Task: estimate the PBEsol result for Hf2SiGeO8 (#71).
Answer: avg. distance from Ge to its 6 NNs 1.941 Å